Simulation summary

TaMo$_3$ [Immm] / r²SCAN / bulk elastic modulus 257 GPa
K$_3$NbO$_2$Se$_2$ [Fmm2] / r²SCAN / bulk elastic modulus 15 GPa
Hf2ZrVN4 [R3m] / PBEsol / bulk elastic modulus 282 GPa
CoAg2Al2 [I4mm] / PET-OMat-S (machine-learned potential) / bulk elastic modulus 107 GPa
Rh$_4$Ni$_2$In$_2$BC [I4/mmm] / PET-OMat-S (machine-learned potential) / bulk elastic modulus 188 GPa
Ti$_6$In$_2$N [P-3m1] / PET-OMat-S (machine-learned potential) (remark: doubtful: the cell is unstable against strain in DFT) / bulk elastic modulus 115 GPa
Sr2MgSb2 [Cmc21] / SevenNet-0 (machine-learned potential) / bulk elastic modulus 30 GPa
Hf$_3$Pt$_2$NiAl$_3$ [P-62m] / PBEsol / bulk elastic modulus 169 GPa
LaIrCoP2 [I-4m2] / PET-OMat-S (machine-learned potential) / bulk elastic modulus 117 GPa
Y3Rh2ZnAu2 [Ama2] / PET-OMAD-S (machine-learned potential) / bulk elastic modulus 102 GPa
In6P4SbAs [C222] / PBEsol / bulk elastic modulus 59 GPa
V$_2$NiRu$_7$Si$_6$ [Fmm2] / PET-OMat-S (machine-learned potential) / bulk elastic modulus 229 GPa
Tl$_4$C$_2$Se$_5$S [P1] / PET-OMat-S (machine-learned potential) (remark: doubtful: it relaxed to a cell whose proportions differ from the given one's by over 8%) / bulk elastic modulus 6 GPa
HfZr$_2$TiTe$_8$ [P2/m] / rVV10 / bulk elastic modulus 31 GPa
GaSiGe2C3N [Pm] / PBEsol / bulk elastic modulus 194 GPa
YCo3NiSn6 [Cm] / MACE-MPA-0 (machine-learned potential) / bulk elastic modulus 96 GPa